Calculated properties

Task: estimate the SevenNet-0 (machine-learned potential) result for PtPdGeSi (space group Pmc2_1).
Answer: Voigt–Reuss–Hill shear modulus 13.34 GPa and modulus of elasticity (Hill average) 38.70 GPa

Q: What does DFT-PBEsol give for Ba3Hf2SnO9 (space group P-3m1)?
A: The me* is 0.69 mₑ.